| Compound | Space group | Functional | Remark | Result |
|---|---|---|---|---|
| cubic AlSrNaH6 | #216 | DFT-LDA | - | average high-frequency dielectric constant 4.135; long-wavelength refractive index n∞ averaged over polarisation directions 2.033; double refraction (ne − no) 0.000 |
| tetragonal W7Mo | #123 | HSE06 hybrid DFT | doubtful | electronic density of states near the Fermi level (within about 0.2 eV) 0.364 states/eV per atom |